β-Si3N4(0001) with 6.0 NH2 and 6.0 NH per nm², reaction N-H* + N-Si(NH2)3* → (N)2Si(NH2)2* + NH3 (condensation; following N-H* + SiCl4 → N-SiCl3* + HCl and then N-SiCl3* + NH3 → N-SiCl2(NH2)* + HCl and then N-SiCl2(NH2)* + NH3 → N-SiCl(NH2)2* + HCl and then N-SiCl(NH2)2* + NH3 → N-Si(NH2)3* + HCl; the grafted Si is bonded to one NH of the surface), 1.50 nm² cell
functional: RPBE//r2SCAN+rVV10
remark: not checked against measurements; includes a rearrangement after desorption; the by-product is still bonded
energy of desorption of the volatile reaction product: -1.70 eV